Simulation summary

Calculations on SnSi4Ge11 (space group Pm) with GFN1-xTB (tight binding) yield an E_mix (ref. Sn5Ge11 and Si5Ge11, both Pm) of 8.935 meV/atom.
With r²SCAN, we obtain for monoclinic Sn2Si3Ge11 (space group Pm) an E_mix (ref. Sn5Ge11 and Si5Ge11, both Pm) of 21.80 meV/atom.
With GGA-PBEsol, we obtain for monoclinic Sn3Si2Ge11 (space group Pm) an E_mix (ref. Sn5Ge11 and Si5Ge11, both Pm) of 12.06 meV/atom.